DFT results

Within ωB97X-D3(BJ), the activated complex in the gas-phase protolytic reaction between Rh(CH2CHCH2)(CO)2 and PH3 that yields Rh(PH2)(CO)2 and CH3CHCH2 (singlet path, step 2 of 2) is found to have a length of the Rh–C bond that is cleaved in the reaction of 2.13 angstrom, a Mayer bond order of the reaction's scissile Rh–C bond of 1.58, a length of the H–P bond that is cleaved in the reaction of 2.71 angstrom, a Mayer bond order of the reaction's scissile H–P bond of 0.03, a rhodium–phosphorus distance for the bond that the reaction forms of 2.40 angstrom and a Mayer bond order (MBO) of the Rh–P bond created during the reaction of 0.91.
Within ωB97X-D3(BJ), the transition state of the gas-phase protolysis Rh(C2H4)2Cp + HBr → Rh(C2H4)2Br + CpH (singlet path) is found to have a d(Rh–C) of the breaking bond of 2.21 angstrom, a Mayer bond order of the breaking Rh–C bond of 1.85, a d(H–Br) of the breaking bond of 2.03 angstrom, a Mayer bond order of the breaking H–Br bond of 0.34, a distance between the Rh and Br atoms of the bond being made of 3.61 angstrom and a MBO of the forming Rh–Br bond of 0.14.
the protonolysis reaction Rh(CH2CHCH2)(CO)2(g) + PH3(g) → Rh(PH2)(CO)2(g) + CH3CHCH2(g) was studied in ωB97X-D3(BJ), where its d(Rh-C) for the reacting bond of reactant 1 equals 2.17 angstrom, its Mayer bond order of the reacting Rh-C bond in the first reactant equals 1.51, its Hirshfeld charge of Rh in the first reactant equals 0.16 e, its d(H–P) of the reacting bond in the second reactant equals 1.42 angstrom and its Mayer bond order in reactant 2 of the H–P bond involved in the reaction equals 0.98.
the product complex of the gas-phase protolysis Rh(CH2CHCHCH2)Cp + HBr → Rh(CH2CHCHCH2)Br + CpH (singlet) was studied in ωB97X-D3(BJ), where its length of the Rh–C bond that is cleaved in the reaction equals 2.14 angstrom, its Mayer bond order of the reaction's scissile Rh–C bond equals 2.23, its length of the H–Br bond that is cleaved in the reaction equals 2.65 angstrom, its Mayer bond order of the reaction's scissile H–Br bond equals 0.00, its rhodium–bromine distance for the bond that the reaction forms equals 2.53 angstrom and its Mayer bond order (MBO) of the Rh–Br bond created during the reaction equals 0.73.
the transition state of the gas-phase protolysis Rh(MeCp)(chd) + HCOOH → Rh(HCOO)(chd) + MeCpH (singlet path; MeCpH: 1-methylcyclopentadiene, chd: 1,3-cyclohexadiene) was studied in ωB97X-D3(BJ), where its d(Rh–C) of the breaking bond equals 2.29 angstrom, its Mayer bond order of the breaking Rh–C bond equals 0.84, its d(H–O) of the breaking bond equals 1.23 angstrom, its Mayer bond order of the breaking H–O bond equals 0.45, its distance between the Rh and O atoms of the bond being made equals 2.15 angstrom and its MBO of the forming Rh–O bond equals 0.32.